DFT results

Crystal & Case & Theory & Highest occupied eigenvalue aligned to the electrostatic vacuum potential on the atom's side [eV] & Absolute LUMO level on the vacuum scale, atom side [eV] \\
\hline
single Zr atom on free-standing ML 1T-SnS2 with a top-bottom S vacancy pair at the shortest possible separation & where it lands, in a periodic sheet of 46 atoms & r2SCAN+rVV10 & -6.02 & -4.80 \\
one Ca atom on free-standing monolayer 1H-MoS2 with three empty S columns about one ring & where it lands, in a periodic sheet of 75 atoms & r2SCAN+rVV10 & -4.97 & -4.30 \\
one In atom on free-standing pristine monolayer h-BN, at 4% biaxial tension & where it lands, in a periodic sheet of 72 atoms & r2SCAN+rVV10 & -2.99 & -2.39 \\